Simulation summary

| formula | case | theory | remark | harmonic free energy of adsorption at 10 Pa (200 °C) [eV] | harmonic free energy of adsorption at 10 Pa (300 °C) [eV] | harmonic free energy of adsorption at 10 Pa (400 °C) [eV] |
|---|---|---|---|---|---|---|
| Mo(CO)6 on Mo(321) | - | rev-vdW-DF2 | this method missed its lab check on binding energies; some starts fell apart, so it may be short-lived | -3.91 | -3.58 | -3.25 |
| CH$_{3}$CH(CH$_{3}$)OH* on Rh(111) | - | optB88-vdW//rev-vdW-DF2 | the same calculation in rev-vdW-DF2 missed its lab check on binding energies | 0.33 | 0.58 | 0.82 |
| SiI$_{3}$N(CH$_{3}$)$_{2}$ adspecies on the Si termination of C54 TiSi$_{2}$(111) | - | r2SCAN+rVV10//rev-vdW-DF2 | the same calculation in rev-vdW-DF2 missed its lab check on binding energies | 0.58 | 0.87 | 1.16 |
| SiF(CH$_{3}$)$_{3}$* on Ir(111) | - | optB88-vdW//rev-vdW-DF2 | the same calculation in rev-vdW-DF2 missed its lab check on binding energies | 0.56 | 0.78 | 1.00 |
| SiH$_{3}$CH$_{3}$ adsorbate on the silicon-terminated (112) face of tetragonal-phase MoSi$_{2}$ | - | optB88-vdW//rev-vdW-DF2 | the same calculation in rev-vdW-DF2 missed its lab check on binding energies | 0.66 | 0.86 | 1.06 |
| CH$_{3}$NCH$_{2}$* on Ni(111) | - | rev-vdW-DF2 | this method missed its lab check on binding energies | -0.01 | 0.26 | 0.53 |
| AlFI$_{2}$* on Al/Rh-terminated RhAl(110) | - | rev-vdW-DF2 | this method missed its lab check on binding energies; a bond is so stretched that an adsorbate may be little more than its pieces; some starts fell apart, so it may be short-lived | -1.82 | -1.56 | -1.31 |
| AlH2Cp adsorbed on Al/Ni-terminated NiAl(110) | - | r2SCAN+rVV10//rev-vdW-DF2 | the same calculation in rev-vdW-DF2 missed its lab check on binding energies; some starts fell apart, so it may be short-lived | -1.25 | -0.99 | -0.74 |
| adsorbed AlH$_{2}$(N(CH$_{3}$)$_{2}$) on Al$_{3}$Ta(110) with Al termination | - | r2SCAN+rVV10//rev-vdW-DF2 | the same calculation in rev-vdW-DF2 missed its lab check on binding energies | -1.33 | -1.05 | -0.77 |
| Ni(tmeda)Cl2 adsorbed on Ni/Si-terminated NiSi(111) | tmeda: tetramethylethylenediamine | optB88-vdW//rev-vdW-DF2 | the same calculation in rev-vdW-DF2 missed its lab check on binding energies | -1.04 | -0.78 | -0.52 |
| CH$_{3}$C(O)NCH$_{2}$* on Cu(111) | - | rev-vdW-DF2 | this method missed its lab check on binding energies | 0.12 | 0.41 | 0.70 |
| CH$_{2}$CHCHCH$_{2}$* on Ru(10-15) | - | optB88-vdW//rev-vdW-DF2 | the same calculation in rev-vdW-DF2 missed its lab check on binding energies | -1.73 | -1.45 | -1.18 |
| surface-bound Al(N(CH$_{3}$)$_{2}$)F$_{2}$ on RuAl (100), Al-terminated | - | RPBE//rev-vdW-DF2 | the same calculation in rev-vdW-DF2 missed its lab check on binding energies | -0.48 | -0.19 | 0.10 |
| AlH$_{2}$I* on Al/Sc-terminated Al$_{3}$Sc(111) | - | rev-vdW-DF2 | this method missed its lab check on binding energies; some starts fell apart, so it may be short-lived | -0.64 | -0.39 | -0.13 |
| CH$_{3}$CHCHC(CH$_{3}$)O* on Al/Ir-terminated IrAl(110) | - | r2SCAN+rVV10//rev-vdW-DF2 | the same calculation in rev-vdW-DF2 missed its lab check on binding energies | -0.64 | -0.33 | -0.02 |
| CH$_{3}$CHO/IrSi(011), Si-terminated, axes b < a < c | - | rev-vdW-DF2 | this method missed its lab check on binding energies | -0.26 | 0.02 | 0.30 |
| NH$_{3}$ adsorbed on the Si-terminated HfSi(210) surface (b < c < a) | - | RPBE//rev-vdW-DF2 | the same calculation in rev-vdW-DF2 missed its lab check on binding energies | 0.22 | 0.44 | 0.65 |
| adsorbed SiH$_{3}$OC(CH$_{3}$)(CHC(CH$_{3}$)(O)) on Co(0001) | - | rev-vdW-DF2 | this method missed its lab check on binding energies; a lower, chelated state may have been missed; some starts fell apart, so it may be short-lived | 0.38 | 0.65 | 0.91 |
| CH3CH(CH3)CH3 adsorbed on Mo/N-terminated β-Mo2N(001) | - | optB88-vdW//rev-vdW-DF2 | the same calculation in rev-vdW-DF2 missed its lab check on binding energies | 0.48 | 0.71 | 0.93 |
| SiI$_{2}$ on Si-terminated CoSi$_{2}$(111) | - | optB88-vdW//rev-vdW-DF2 | the same calculation in rev-vdW-DF2 missed its lab check on binding energies | -1.01 | -0.73 | -0.46 |
| SiH3N(CH3)2 adsorbed on Si-terminated Mo5Si3(110) | - | RPBE//rev-vdW-DF2 | the same calculation in rev-vdW-DF2 missed its lab check on binding energies; some starts fell apart, so it may be short-lived | 0.77 | 1.04 | 1.30 |
| CH$_{3}$NCH$_{2}$ on Si-terminated Mo$_{3}$Si(110) | - | r2SCAN+rVV10//rev-vdW-DF2 | the same calculation in rev-vdW-DF2 missed its lab check on binding energies | -0.35 | -0.07 | 0.21 |
| HCHO on Al-terminated Al$_{3}$Ti(110) | - | rev-vdW-DF2 | this method missed its lab check on binding energies | -0.28 | -0.02 | 0.24 |
| H$_{2}$O* on N/Ti-terminated TiN(100) | - | optB88-vdW//rev-vdW-DF2 | the same calculation in rev-vdW-DF2 missed its lab check on binding energies | 0.46 | 0.67 | 0.88 |